Computed values

[DFT-HSE06] MnIr3 [P4/mmm] (remark: not the ground state): electronic DOS in a window of about ±0.4 eV centered on the Fermi energy = 0.713 states/eV per atom, largest atomic spin magnetic moment = 3.993 Bohr magnetons
[DFT-PBEsol] tetragonal CuAgGaBO₄ [I-4, no. 82]: electronic DOS in a window of about ±0.4 eV centered on the Fermi energy = 0.456 states/eV per atom, Γ-point frequency of the computational cell's topmost phonon branch = 864.8 1/cm
[DFT-HSE06] tetragonal Y₂FeZnC [P4/mmm, no. 123]: electronic DOS in a window of about ±0.4 eV centered on the Fermi energy = 0.330 states/eV per atom
[rVV10] LaAuAl [Imm2]: electronic DOS in a window of about ±0.4 eV centered on the Fermi energy = 0.661 states/eV per atom
[SCAN+rVV10] monoclinic Sn₂PbGeSe₈ [P2/m, no. 10], +4.5% [100]/[010] shear strain: electronic DOS in a window of about ±0.4 eV centered on the Fermi energy = 0.501 states/eV per atom
[HSEsol] fcc ruthenium metal: electronic DOS in a window of about ±0.4 eV centered on the Fermi energy = 0.829 states/eV per atom
[DFT-r2SCAN] orthorhombic Ti₃Fe₆In₂Ga [Immm, no. 71] (remark: doubtful): electronic DOS in a window of about ±0.4 eV centered on the Fermi energy = 0.765 states/eV per atom, spin polarization P close to the Fermi level = -33.79 %, arithmetic mean of the Voigt and Reuss shear moduli = 31.64 GPa, modulus of elasticity (Hill average) = 87.07 GPa, Γ-point frequency of the computational cell's topmost phonon branch = 286.4 1/cm, largest atomic spin magnetic moment = 2.654 Bohr magnetons
[HSEsol] monoclinic TiSn₃Se₈ [P2/m, no. 10], [100] axis strained by +3.6%, remaining dimensions unchanged: electronic DOS in a window of about ±0.4 eV centered on the Fermi energy = 0.164 states/eV per atom
[DFT-PBEsol] tetragonal CoNiZn₂ [I4/mmm, no. 139]: electronic DOS in a window of about ±0.4 eV centered on the Fermi energy = 0.872 states/eV per atom, Γ-point frequency of the computational cell's topmost phonon branch = 282.5 1/cm
[AM05] tetragonal Mg₄IrCu [I422, no. 97]: electronic DOS in a window of about ±0.4 eV centered on the Fermi energy = 0.295 states/eV per atom
[DFT-r2SCAN] TaNb2N3 [P-62c]: electronic DOS in a window of about ±0.4 eV centered on the Fermi energy = 0.141 states/eV per atom, Γ-point frequency of the computational cell's topmost phonon branch = 685.9 1/cm, enthalpy of mixing ΔH_mix from the P-62m end members TaN and NbN = -4.619 meV atom⁻¹
[rVV10] monoclinic MoSnPt₂Se₈ [P2/m, no. 10]: electronic DOS in a window of about ±0.4 eV centered on the Fermi energy = 0.448 states/eV per atom, arithmetic mean of the Voigt and Reuss shear moduli = 23.22 GPa, modulus of elasticity (Hill average) = 59.70 GPa, polycrystalline Poisson's ratio ν (Hill average) = 0.286